Calculations on ordered PtI0.5Br1.5 (P1) (under biaxial strain of -2% in the (001) plane) with r2SCAN yield a d_max from I to its first coordination shell of 2.617 Å and a (001) out-of-plane strain of 2.409 %.

With r2SCAN+rVV10, we obtain for MoOBr2I2 (C2/m) (under biaxial strain of +1.5% in the (001) plane) a d_max from I to its first coordination shell of 2.710 Å and a (001) out-of-plane strain of -0.625 %.

Calculations on Li2TeIBr5 (Cm) (-1% uniaxial strain along [100]) with HSE06+D3 yield a d_max from I to its first coordination shell of 3.040 Å and an average Poisson strain of 0.255 %.

With HSE06+D3, we obtain for iodine trichloride (P-1) (at 2 GPa) a d_max from I to its first coordination shell of 2.347 Å and a volume change of -17.58 %.

With r2SCAN+D3(BJ), we obtain for LaIBr2 (Cmc21) a d_max from I to its first coordination shell of 3.380 Å.

Calculations on Si3GeTe4I4 (P1) (under biaxial strain of -0.75% in the (010) plane) with r2SCAN+D3(BJ) yield a d_max from I to its first coordination shell of 2.527 Å and a (010) out-of-plane strain of 0.281 %.

With r2SCAN+D3(BJ), we obtain for I8BrCl3 (P1) (-0.75% biaxial strain in the (100) plane) a d_max from I to its first coordination shell of 3.607 Å and a (100) out-of-plane strain of 0.564 %.

Calculations on Sr4GeTeI2 (P2/m) (+1.5% uniaxial deformation along [100]) with r2SCAN yield a d_max from I to its first coordination shell of 3.824 Å and an average Poisson strain of -0.363 %.

With r2SCAN+rVV10, we obtain for CoTeI (Pmmn) (+2.4% uniaxial deformation along [100]) a d_max from I to its first coordination shell of 2.608 Å and an average Poisson strain of -0.752 %.